HfN (Fm-3m, no. 225), I_i migration, resting configuration: I substitutes for N and expels it, in 1 bar HI + 1 bar H2, ideal dilute solution without compound formation by PBEsol + harmonic transition-state theory on rescaled r²SCAN geometries and vibrations (remark: not checked against measurements; the lowest interstitial has a host atom off its site, which may take a high barrier to reach; the small cell strains the interstitial, raising its energy; the small cell strains the saddle, raising its energy; a lower path may have been missed; reaching this path from the most stable site may cost more) => base-10 logarithm of the permeability in atoms per meter per second at 100 °C -220.1, base-10 logarithm of the permeability in atoms per meter per second at 400 °C -114.4, base-10 logarithm of the permeability in atoms per meter per second at 800 °C -65.2
WC (P-6m2, no. 187), He_i migration, maximum over directions, along [001], 1 bar of helium, treated as a dilute solid solution with no compound phases by RPBE + harmonic transition-state theory on rescaled r²SCAN geometries and vibrations (remark: not checked against measurements) => base-10 logarithm of the permeability in atoms per meter per second at 100 °C -73.3, base-10 logarithm of the permeability in atoms per meter per second at 400 °C -33.5, base-10 logarithm of the permeability in atoms per meter per second at 800 °C -15.0
V2N (P-31m, no. 162), B_i migration, along the fastest axis, parallel to the (001) plane, B2H6 and H2 partial pressures of 1 bar each, dilute-solution approximation, compound formation neglected by RPBE + harmonic transition-state theory on rescaled r²SCAN geometries and vibrations (remark: not checked against measurements; the lowest interstitial has a host atom off its site, which may take a high barrier to reach; in the undisturbed crystal it would dissolve less, bind to vacancies more strongly and perhaps move faster; one saddle of the network is mostly a move of host atoms, with an assumed prefactor) => base-10 logarithm of the permeability in atoms per meter per second at 100 °C -11.8
Hf (P63/mmc), Cl migration by the interstitial mechanism, in the fastest direction, within the (001) plane, under 1 bar of Cl2, as if the solution stayed dilute and no compound formed by r²SCAN + harmonic transition-state theory (remark: not checked against measurements; beyond the dilute limit, so only a formal value) => base-10 logarithm of the permeability in atoms per meter per second at 100 °C -0.2, base-10 logarithm of the permeability in atoms per meter per second at 400 °C 7.8, base-10 logarithm of the permeability in atoms per meter per second at 800 °C 11.7
Al2Pt (Fm-3m, no. 225), Cl_i migration, resting configuration: Cl substitutes for Pt and expels it, in 1 bar HCl + 1 bar H2, ideal dilute solution without compound formation by r²SCAN+rVV10 + harmonic transition-state theory on rescaled r²SCAN geometries and vibrations (remark: not checked against measurements; the lowest interstitial has a host atom off its site, which may take a high barrier to reach; in the undisturbed crystal it would dissolve less, bind to vacancies much more strongly and perhaps move faster; an unconverged hop may be higher; reaching this path from the most stable site may cost more) => base-10 logarithm of the permeability in atoms per meter per second at 100 °C -29.5, base-10 logarithm of the permeability in atoms per meter per second at 400 °C -8.4, base-10 logarithm of the permeability in atoms per meter per second at 800 °C 1.5
Ta2C (P-3m1), N migration by the interstitial mechanism, in the fastest direction, within the (001) plane, under 1 bar of N2, as if the solution stayed dilute and no compound formed by r²SCAN+rVV10 + harmonic transition-state theory on rescaled r²SCAN geometries and vibrations (remark: not checked against measurements; one saddle of the network is mostly a move of host atoms, with an assumed prefactor; beyond the dilute limit, so only a formal value) => base-10 logarithm of the permeability in atoms per meter per second at 100 °C 0.5, base-10 logarithm of the permeability in atoms per meter per second at 400 °C 8.2, base-10 logarithm of the permeability in atoms per meter per second at 800 °C 11.8
Re (P6_3/mmc, no. 194), C_i migration, along the fastest axis, parallel to the (001) plane, CH4 and H2 partial pressures of 1 bar each, dilute-solution approximation, compound formation neglected by PBEsol + harmonic transition-state theory on rescaled r²SCAN geometries and vibrations (remark: the same calculation in r2SCAN missed its lab check on diffusivities; beyond the dilute limit, so only a formal value) => base-10 logarithm of the permeability in atoms per meter per second at 800 °C 10.9
Al (Fm-3m, no. 225), P_i migration, P2 atmosphere at 1 bar, treated as a dilute solid solution with no compound precipitation by r²SCAN + harmonic transition-state theory (remark: not checked against measurements; the barrier differs much at the rougher settings that chose the path) => base-10 logarithm of the permeability in atoms per meter per second at 100 °C -8.8, base-10 logarithm of the permeability in atoms per meter per second at 400 °C 2.8, base-10 logarithm of the permeability in atoms per meter per second at 800 °C 8.3
TiN (Fm-3m, no. 225), P_i migration, resting configuration: P substitutes for N and expels it, in 1 bar PH3 + 1 bar H2, ideal dilute solution without compound formation by PBEsol + harmonic transition-state theory on rescaled r²SCAN geometries and vibrations (remark: not checked against measurements; the small cell strains the interstitial, raising its energy; the small cell strains the saddle, raising its energy; a lower path may have been missed) => base-10 logarithm of the permeability in atoms per meter per second at 100 °C -110.4, base-10 logarithm of the permeability in atoms per meter per second at 400 °C -50.8, base-10 logarithm of the permeability in atoms per meter per second at 800 °C -23.1
TiSi2 (Cmcm, no. 63), N_i migration, along [001], where transport is fastest, 1 bar N2 atmosphere, treated as an ideal dilute solution without compound formation by PBEsol + harmonic transition-state theory on rescaled r²SCAN geometries and vibrations (remark: not checked against measurements; an unconverged hop may be higher) => base-10 logarithm of the permeability in atoms per meter per second at 100 °C -9.8, base-10 logarithm of the permeability in atoms per meter per second at 400 °C 2.5, base-10 logarithm of the permeability in atoms per meter per second at 800 °C 8.3